{"compound": "low-density a-InGaZnO4 model with ρ = 5.53 g·cm⁻³", "system": "Ga atom (bonded to 4 O; 3.96 Å from the defect) at interstitial H (charge +1; as a hydroxyl; nearest metals In at 2.7 Å, In at 2.7 Å, Ga at 2.9 Å, In at 3.6 Å and Ga at 4.0 Å)", "method": "DFT (r2SCAN)", "remark": "not checked against measurements; a learned potential made the glass; without the cell's charged background, about 0.2 eV higher per unit of positive charge; with the core hole its sign may differ", "initial-state Ga 1s binding energy relative to the average for gallium in the defect-free film [eV]": -0.11, "initial-state Ga 1s core-level binding energy shift relative to the same atom in the defect-free structure [eV]": -0.12}